Simulation summary

[r2SCAN meta-GGA] barium lanthanum platinum boride (BaLaPt8B2) (P6/mmm): interband ε2 (3 eV) = 16, interband ε2 (5 eV) = 7.0
[r2SCAN meta-GGA] SrCu2Zn3 intermetallic (Cmcm): interband ε2 (3 eV) = 7.3, interband ε2 (5 eV) = 4.0
[r2SCAN meta-GGA] BaPt2 intermetallic (P6/mmm): interband ε2 (0.5 eV) = 2.0, interband ε2 (0.75 eV) = 3.4, interband ε2 (1 eV) = 4.8, interband ε2 (1.25 eV) = 13, interband ε2 (1.5 eV) = 21, interband ε2 (2 eV) = 19
[r2SCAN meta-GGA] Ba3ScSb2O9 (P-3m1): interband ε2 (0.5 eV) = 0.00, interband ε2 (0.75 eV) = 0.00, interband ε2 (1 eV) = 0.00, interband ε2 (1.25 eV) = 0.00, interband ε2 (1.5 eV) = 0.20, interband ε2 (2 eV) = 1.6